Computed values

CsCl-type cobalt monosilicide (No. 221), spins antiparallel between neighbouring (110) planes; HSE06 (remark: doubtful: it includes the strain energy of another functional's geometry); energy relative to the ferromagnetic start: 280.1 meV per Co atom
Co$_{2}$LaP (No. 65), spins antiparallel between neighbouring (100) planes; r2SCAN (remark: doubtful: it includes the strain energy of another functional's geometry); energy relative to the ferromagnetic start: 6.99 meV per Co atom
CoKBr$_{3}$ (No. 194), spin-restricted; LDA (remark: doubtful: it includes the strain energy of another functional's geometry); energy relative to the ferromagnetic start: 76.56 meV per Co atom
Al$_{2}$Co$_{7}$ (No. 164), spin-restricted; r2SCAN (remark: doubtful: it includes the strain energy of another functional's geometry); energy relative to the ferromagnetic start: 532.6 meV per Co atom